DFT results

When Si solute atom at the [11̄0]-axis Σ11 symmetric tilt CSL boundary on the (332) plane of fcc Al (1.12 nm² per solute atom) is calculated with DFT (r2SCAN) (remark: not checked against measurements), the solute energy at the most stable free-surface site on either side of the fracture, relative to substitutional solution in bulk Al (negative = segregates) is -0.48 eV.